Calculated properties

| Crystal | Space group | Case | Functional | Remark | Result |
|---|---|---|---|---|---|
| MgAl₂O₄ spinel | - | Au interstitial, Δμi = 0 for all elements, relative to the elemental phases | rev-vdW-DF2 with HSE06 band edges | a lower state may be missing; not checked against measurements | defect formation energy with EF halfway between the VBM and CBM 7.64 eV; favored charge state for the Fermi level at the gap center 1 e |
| substrate-free ZrO₂ film 8 cation layers thick, cut parallel to the (110) plane of the tetragonal P42/nmc crystal | - | orientation given for a 3.6 × 3.6 × 5.2 Å bulk cell, top and bottom each with 2 × (O exchanged for 2 F) per 26 Å² | r2SCAN+rVV10 | not checked against measurements; the bare film is only metastable; it may have no barrier to the lower form; only metastable | oxygen-to-fluorine substitution energy of the bare film per O replaced by 2 F (reactant HF, byproduct H₂O, negative if favorable) -2.776 eV; IE shift vs. bare film (from bulk Ev, avg. of both faces) 0.08 eV |
| Al | Fm-3m | free-standing 2.41 nm diameter [111] nanowire, 199 atoms per repeat, 300 K, current along the wire | RPBE on rescaled r2SCAN geometries | not checked against measurements; the k-mesh may miscount a channel | ballistic conductance 39.1 G₀; G_ballistic/A 0.639 ×10¹⁵ S/m²; ballistic conductance per unit area relative to bulk 0.438; conductivity normalised by its bulk value at the same constant τ 0.268 |
| amorphous In-Ga-Zn oxide (In:Ga:Zn = 1:4:1) | - | O atom (bonded to 1 In and 3 Ga; to 1 In and 2 Ga without the defect; 2.36 Å from the defect) at an O vacancy (charge +2; the missing O was bonded to 3 In and 1 Ga; nearest metals In at 2.4 Å, In at 2.5 Å, In at 2.5 Å, Ga at 2.5 Å and Ga at 3.2 Å) | r²SCAN | not checked against measurements; a learned potential made the glass; includes a lasting rearrangement of the glass; without the cell's charged background, about 0.2 eV higher per unit of positive charge; with the core hole its sign may differ | O 1s XPS binding energy shift (initial-state approximation) referenced to the mean of all O sites in the defect-free film 0.17 eV; initial-state ΔBE(O 1s) vs. the same atom without the defect 0.46 eV |
| amorphous Ga2O3 | - | O atom (bonded to 3 Ga at 1.82 to 1.95 Å), defect-free, quenched sample 7 | HSE06 on r2SCAN geometries | such values missed their lab check; a learned potential made the glass | nuclear quadrupole coupling constant C_Q of ¹⁷O 6.47 MHz |
| BAs | F-43m | under a constant hydrostatic pressure of 8 GPa, in tension along [111], other stresses relaxed, stress and strain counted from the hydrostatic state | GGA-PBEsol | - | true tensile stress at 15% strain 37.4 GPa; true tensile stress at 17.5% strain 38.5 GPa; true tensile stress at 20% strain 37.7 GPa; true tensile stress at 22.5% strain 32.7 GPa |
| reaction 1/2 [ScI3]2(g) + 5/2 SiH3N(CH3)2(g) → ScSi(s) + 5/2 CH3NCH2(g) + 3/2 SiI2(g) + 5 H2(g) | - | - | optB88-vdW//rev-vdW-DF2 | this method missed its lab check, putting depositions too far uphill | ΔE_elec of reaction 6.84 eV; reaction free energy at 200 °C with each gas at 1 bar 2.50 eV; reaction free energy at 300 °C with each gas at 1 bar 1.73 eV; reaction free energy at 400 °C with each gas at 1 bar 0.96 eV |
| amorphous ternary oxide containing gallium and zinc in a mole ratio of 1 to 1 | - | Zn atom (bonded to 3 O and 1 H; to 4 O without the defect; 1.78 Å from the defect) at an O vacancy holding one H (charge +1; as H on metal; the missing O was bonded to 2 Ga and 1 Zn; nearest metals Zn at 1.9 Å, Ga at 2.0 Å, Ga at 3.1 Å, Zn at 3.3 Å and Zn at 3.5 Å) | r²SCAN | not checked against measurements; a learned potential made the glass; without the cell's charged background, about 0.2 eV higher per unit of positive charge; with the core hole its sign may differ | Zn 1s XPS binding energy shift (initial-state approximation) referenced to the mean of all Zn sites in the defect-free film 0.98 eV; initial-state ΔBE(Zn 1s) vs. the same atom without the defect 0.75 eV |
| BiSbTe3 | P2/m | Zn on Sb's site, an ordered alloy, with the pure elements as reservoirs | HSE | an unsure finite-size correction; not checked against measurements | defect formation energy with EF halfway between the VBM and CBM -0.51 eV; favored charge state for the Fermi level at the gap center -1 e; E_f(q = -1, EF = E_VBM) -0.19 eV |
| the aqueous oxidation of the Si-Si bond of SiH2F-SiH3 (a cluster model of silicon) by H2O2 with F⁻ | - | 3 further explicit waters, etchant at 1 mol/L, its parts already together, multistep oxidation | ωB97M-V/SMD//B3LYP-D4 | this method missed its lab check; the change with temperature is unreliable | effective activation Gibbs energy at 80 °C (maximum rise above the lowest preceding minimum, reactants and off-path minima included) 61.3 kJ mol⁻¹; log₁₀(k_TST/s⁻¹) per bond (80 °C, [preassociated etchant] = 1 M) 3.8 |
| α-In₂Se₃-type monolayer of GaInS₂Se with S-Ga-Se-In-S stacking from the bottom | - | homogeneous switching at fixed cell, polar state with the fourfold cation beneath | GGA-PBEsol | not checked against measurements | switching barrier, polar → reversed form 323.10 meV per 5-atom cell; backward polarization reversal barrier from the reversed form 12.31 meV per 5-atom cell |
| monoclinic HfO₂ | - | Ca-F pair (Ca_Hf–F_O), charge 0, spin 1/2, on the O site with 3 Hf at a mean 2.08 Å, about C1 symmetry, nucleus: Hf with 7 O at 2.02 to 2.34 Å, 2.04 Å from the atom with the most spin | HSE | this charge is never the stable one; the isotropic part lacks core polarization | isotropic hyperfine coupling constant of ¹⁷⁷Hf -26.8 MHz; axial part (A∥ − A_iso)/2 of the ¹⁷⁷Hf hyperfine tensor -1.08 MHz |
| beta-Si₃N₄ | P6₃/m | Mg-Ti pair (Mg_Si–Ti_Si), spin-polarized, total moment 0 μB at charge state -2 and 1 μB at charge state -3 | DD-r2SCAN | the pair isn't bound at some charges | ε(2−/3−) − Ev 5.42 eV; Ec − ε(2−/3−) 1.53 eV |
| hexagonal GaN | - | B-Mn pair (B_Ga–Mn_Ga), charge 0, C1 symmetry, local vibrational mode: the 3rd highest of 9 | PBEsol at r2SCAN's lattice | may lie within the host's longitudinal optical band | ω_harm 735 cm-1 |
| wurtzite AlN | P63mc | Mg on Al's site next to interstitial H, net spin 0 μB at charge 0 and 1 μB at charge -1, in a metastable form at charge -1 | DD-r2SCAN | one charge is never the lowest (negative U) | configuration-coordinate difference ΔQ between the q = 0 and q = -1 equilibrium geometries 1.61 amu^½ Å; maximum atomic displacement between charge states 0 and -1 0.77 Å |
| amorphous In-Ga-Zn oxide (In:Ga:Zn = 1:3:6) | - | Ga atom (bonded to 4 O at 1.82 to 1.87 Å) (the higher in coupling of 2 such), defect-free, quenched sample 8 | r²SCAN | such values missed their lab check; a learned potential made the glass | quadrupole interaction constant C_Q of the ⁷¹Ga nucleus 11.8 MHz; electric field gradient asymmetry parameter 0.52 |
| 4H-SiC | - | P-Sc pair (P_Si–Sc_Si), 4H polytype, charge +1, spin 1/2, on the quasi-cubic site of Si and the quasi-cubic site of Si, about C1 symmetry, nucleus: C with 3 Si at 1.86 to 1.88 Å and 1 Sc at 2.15 Å, with the most spin | HSE | - | A(¹³C) principal value (smallest in magnitude) 4.71 MHz; intermediate-magnitude principal value of the ¹³C hyperfine tensor 4.82 MHz; ¹³C hyperfine tensor eigenvalue with the largest absolute value 158 MHz; core polarisation term of the ¹³C isotropic HFCC -58.8 MHz |
| InP | F-43m | gallium on the phosphorus sublattice at the P-core 90° Shockley partial dislocation, Burgers vector 1/6⟨112⟩, line along ⟨110⟩, glide plane (111), core structure: glide set, with the double-period reconstruction, one defect per 16.7 Å of line | r²SCAN | - | shortest interatomic distance to Ga at the core in charge state 0 2.33 Å; net atomic charge of Ga at the dislocation core from Löwdin population analysis, charge state 0 -0.08 e; core-centre distance of the minimum-energy site, charge 0 1.1 Å; Voronoi excess volume, before segregation, of its most favourable core site at charge 0 -5.8 % |
| amorphous ternary oxide containing indium and gallium in a mole ratio of 3 to 1 | - | O atom (bonded to 2 In and 1 Ga at 1.82 to 2.30 Å), quenched structure 8, no defects | HSE06 on r2SCAN geometries | such values missed their lab check; a learned potential made the glass | nuclear quadrupole coupling constant C_Q of ¹⁷O 4.93 MHz |
| Langmuir–Hinshelwood step NH₃* + F* → NH₂* + HF* on the (0001) surface of Ru precovered with 11.8 F per nm² | - | simulation cell of 1.02 nm² in the surface plane | RPBE//rev-vdW-DF2 | not checked against measurements; an adsorbed state may be short-lived | ΔE of reaction with adsorbates at infinite separation 0.78 eV |
| amorphous ternary oxide containing indium and gallium in a mole ratio of 1 to 5 | - | O atom (neighbours Ga at 1.83 Å (which has 5 O), Ga at 1.96 Å (5 O), In at 2.13 Å (6 O)), non-defective cell, melt-quench realization 7, spectrum broadened by 1 eV, photon energies calibrated using the experimental ZnO peak | r2SCAN with a full core hole | such values missed their lab check; a learned potential made the glass | O K-edge onset energy (σ = 0.25 Mb) 532.36 eV; normalized first moment of the O K-edge XAS spectrum over 528–548 eV 538.71 eV; energy of the 1st of 3 peaks in the oxygen K-edge X-ray absorption spectrum 534.8 eV; O K-edge NEXAFS peak energy (2nd peak out of 3) 540.0 eV; energy of the 3rd of 3 absorption maxima at the oxygen K edge 545.3 eV |
| rock-salt SrO with 4 Ba for Sr in 16 formula units | - | one quasi-random cell, stress-free | GGA-PBEsol | not checked against measurements | mixing enthalpy at 0 K relative to 0.75 rock-salt SrO + 0.25 rock-salt BaO 39.0 meV per formula unit |
| H-covered Si(110) | - | reaction H* + H* → H2(g) (recombinative desorption) at two top atoms that face each other across a trough (Si-H and Si-H), 1.25 nm² cell | rev-vdW-DF2//r2SCAN+rVV10 | not checked against measurements | ΔE_rxn (separated products) 2.23 eV; ΔE_rxn (adsorbed products, before desorption) 2.20 eV; ΔE_des of the gaseous product 0.03 eV |
| substitutional nitrogen (N_O) with additional fluorine near the a-Al₂O₃/a-InGaZnO₄ heterointerface | - | a-InGaZnO₄ side of interface 1, d = 2.5 Å | HSE | one site in one model; includes a wider rearrangement of the stack; its depth differs with its charge; not checked against measurements | detachment energy of fluorine as a free atom, with the charge state staying at +3 4.51 eV |